{"formula": "NaBaHgAs", "sg": "F-43m", "xc": "PET-OMAD-S (machine-learned potential)", "isotropic shear modulus μ (Hill approximation) [GPa]": 9.30, "Hill-averaged Young's modulus [GPa]": 25.44, "elastic constant C11 [GPa]": 55.01, "elastic constant C12 [GPa]": 20.36, "elastic constant C44 [GPa]": 5.97, "Hill-averaged Poisson ratio": 0.367}
{"formula": "CaTi2Ir2", "sg": "I4/mmm", "xc": "SevenNet-l3i5 (machine-learned potential)", "isotropic shear modulus μ (Hill approximation) [GPa]": 20.93, "Hill-averaged Young's modulus [GPa]": 59.36, "elastic constant C11 [GPa]": 137.2, "elastic constant C12 [GPa]": 99.11, "elastic constant C13 [GPa]": 118.4, "elastic constant C33 [GPa]": 166.2}
{"formula": "TiZrSnC", "sg": "P-6m2", "xc": "PET-OMAD-S (machine-learned potential)", "isotropic shear modulus μ (Hill approximation) [GPa]": 79.91, "Hill-averaged Young's modulus [GPa]": 198.0, "elastic constant C11 [GPa]": 227.6, "elastic constant C12 [GPa]": 75.98, "elastic constant C13 [GPa]": 73.90, "elastic constant C33 [GPa]": 233.6}
{"formula": "W5Ag", "sg": "Cmmm", "xc": "PET-OMat-S (machine-learned potential)", "isotropic shear modulus μ (Hill approximation) [GPa]": 80.81, "Hill-averaged Young's modulus [GPa]": 218.9, "Hill-averaged Poisson ratio": 0.354, "speed of sound (longitudinal, polycrystalline) [km s⁻¹]": 4.548, "speed of sound (shear waves, polycrystal) [km s⁻¹]": 2.159, "elastic Debye temperature θD [K]": 284.6}
{"formula": "Sn3PbS3Se", "sg": "Cm", "xc": "PET-OMat-S (machine-learned potential)", "isotropic shear modulus μ (Hill approximation) [GPa]": 15.24, "Hill-averaged Young's modulus [GPa]": 39.81, "maximum zone-centre vibrational frequency of the computational cell [cm^-1]": 205.9, "Hill-averaged Poisson ratio": 0.306, "speed of sound (longitudinal, polycrystalline) [km s⁻¹]": 3.068, "speed of sound (shear waves, polycrystal) [km s⁻¹]": 1.622}
{"formula": "Fe", "sg": "Fm-3m", "case": "at 7.5 GPa", "xc": "PET-OMAD-S (machine-learned potential)", "isotropic shear modulus μ (Hill approximation) [GPa]": 216.8, "Hill-averaged Young's modulus [GPa]": 535.7, "elastic constant C11 [GPa]": 546.8, "elastic constant C12 [GPa]": 233.3, "elastic constant C44 [GPa]": 269.3, "Hill-averaged Poisson ratio": 0.236, "measured": "Fe (α, Im-3m) at ambient pressure: shear modulus = 80 GPa (298 K), Young's modulus = 200 GPa; Fe (α, bcc, Im-3m) at ambient pressure: Poisson's ratio = 0.29"}
{"formula": "CoCuTi2", "sg": "Imm2", "xc": "MACE-MPA-0 (machine-learned potential)", "isotropic shear modulus μ (Hill approximation) [GPa]": 29.47, "Hill-averaged Young's modulus [GPa]": 82.10, "Hill-averaged Poisson ratio": 0.393, "speed of sound (longitudinal, polycrystalline) [km s⁻¹]": 5.059, "speed of sound (shear waves, polycrystal) [km s⁻¹]": 2.124, "elastic Debye temperature θD [K]": 297.7}
{"formula": "La2TeS", "sg": "R3m", "xc": "PET-MAD-S 1.6 (machine-learned potential)", "isotropic shear modulus μ (Hill approximation) [GPa]": 37.97, "Hill-averaged Young's modulus [GPa]": 95.52, "elastic constant C11 [GPa]": 105.6, "elastic constant C12 [GPa]": 32.23, "elastic constant C13 [GPa]": 51.44, "elastic constant C33 [GPa]": 115.0}
{"formula": "Fe2Ni3Pd", "sg": "P4/mmm", "xc": "EAM (force field)", "remark": "doubtful: it relaxed to a cell whose proportions differ from the given one's by over 8%", "isotropic shear modulus μ (Hill approximation) [GPa]": 31.69, "Hill-averaged Young's modulus [GPa]": 88.39, "elastic constant C11 [GPa]": 189.9, "elastic constant C12 [GPa]": 90.01, "elastic constant C13 [GPa]": 139.0, "elastic constant C33 [GPa]": 139.8}
{"formula": "CaRh3Ga2", "sg": "P6/mmm", "xc": "PET-OMAD-S (machine-learned potential)", "isotropic shear modulus μ (Hill approximation) [GPa]": 65.74, "Hill-averaged Young's modulus [GPa]": 170.1, "elastic constant C11 [GPa]": 199.8, "elastic constant C12 [GPa]": 74.54, "elastic constant C13 [GPa]": 114.3, "elastic constant C33 [GPa]": 262.3}
{"formula": "AlSn3C3N", "sg": "Pm", "xc": "SevenNet-0 (machine-learned potential)", "isotropic shear modulus μ (Hill approximation) [GPa]": 74.59, "Hill-averaged Young's modulus [GPa]": 192.5, "Hill-averaged Poisson ratio": 0.290, "Vickers hardness HV from an empirical formula [GPa]": 11.26, "speed of sound (longitudinal, polycrystalline) [km s⁻¹]": 6.516, "speed of sound (shear waves, polycrystal) [km s⁻¹]": 3.543}
{"formula": "WZnAl2", "sg": "I4/mmm", "xc": "MACE-MPA-0 (machine-learned potential)", "isotropic shear modulus μ (Hill approximation) [GPa]": 59.21, "Hill-averaged Young's modulus [GPa]": 156.9, "elastic constant C11 [GPa]": 173.9, "elastic constant C12 [GPa]": 165.3, "elastic constant C13 [GPa]": 80.89, "elastic constant C33 [GPa]": 352.5}